Eu2Pd5Cu in P4/mmm, No. 123 by r²SCAN+U, with Eu²⁺ and U = 5 eV -> r2SCAN+U energy of the lowest unoccupied 4f state 9.3 eV, uppermost filled 4f level position calculated with r2SCAN + Hubbard U -0.5 eV
Eu3(BO3)(PO4) in R3m, No. 160 by r²SCAN+U, with Eu²⁺ and U = 5 eV -> r2SCAN+U energy of the lowest unoccupied 4f state 12.1 eV, uppermost filled 4f level position calculated with r2SCAN + Hubbard U 1.9 eV
Eu2BiAs in R-3m by r²SCAN+U, with Eu²⁺ and U = 5 eV -> r2SCAN+U energy of the lowest unoccupied 4f state 9.4 eV, uppermost filled 4f level position calculated with r2SCAN + Hubbard U -0.8 eV
Eu2ZnH4I2 in C2 by r²SCAN+U, with Eu²⁺ and U = 5 eV -> r2SCAN+U energy of the lowest unoccupied 4f state 10.7 eV, uppermost filled 4f level position calculated with r2SCAN + Hubbard U 0.4 eV
EuBe3O4 in P-62c, No. 190 by r²SCAN+U, with Eu²⁺ and U = 5 eV -> r2SCAN+U energy of the lowest unoccupied 4f state 12.6 eV, uppermost filled 4f level position calculated with r2SCAN + Hubbard U 1.9 eV
EuH2B2O3 in P2_1, No. 4 by r²SCAN+U, with Eu²⁺ and U = 5 eV -> r2SCAN+U energy of the lowest unoccupied 4f state 11.9 eV, uppermost filled 4f level position calculated with r2SCAN + Hubbard U 1.3 eV
CaEuO2 in R-3m, No. 166 by r²SCAN+U, with Eu²⁺ and U = 5 eV -> r2SCAN+U energy of the lowest unoccupied 4f state 12.7 eV, uppermost filled 4f level position calculated with r2SCAN + Hubbard U 2.4 eV
Eu2HF3 in P-62m by r²SCAN+U, with Eu²⁺ and U = 5 eV -> r2SCAN+U energy of the lowest unoccupied 4f state 12.6 eV, uppermost filled 4f level position calculated with r2SCAN + Hubbard U 2.3 eV
EuNi4Cu in P6/mmm, No. 191 by r²SCAN+U, with Eu²⁺ and U = 5 eV -> r2SCAN+U energy of the lowest unoccupied 4f state 8.8 eV, uppermost filled 4f level position calculated with r2SCAN + Hubbard U -0.7 eV
EuAlSiN3 in Cc by r²SCAN+U, with Eu²⁺ and U = 5 eV -> r2SCAN+U energy of the lowest unoccupied 4f state 10.5 eV, uppermost filled 4f level position calculated with r2SCAN + Hubbard U 0.5 eV
EuInBS3 in P-6 by r²SCAN+U, with Eu²⁺ and U = 5 eV -> r2SCAN+U energy of the lowest unoccupied 4f state 9.6 eV, uppermost filled 4f level position calculated with r2SCAN + Hubbard U -0.8 eV
EuSiO2(OH)2 in C2, No. 5 by r²SCAN+U, with Eu²⁺ and U = 5 eV -> r2SCAN+U energy of the lowest unoccupied 4f state 13.0 eV, uppermost filled 4f level position calculated with r2SCAN + Hubbard U 2.5 eV